When antipolar orthorhombic (Pbca) ZrO2 with La on 6.25% of the cation sites, Al on 6.25% of the cation sites and compensating vacancies on 3.12% of the O sites (stress-free, one quasi-random Zr28La2Al2O62 cell) is calculated with r2SCAN+rVV10 (remark: not checked against measurements), the shortest lattice parameter of the pseudocubic cell is 5.072 angstrom, the bpc (apc ≤ bpc ≤ cpc) is 5.125 angstrom and the longest pseudocubic lattice constant is 5.214 angstrom.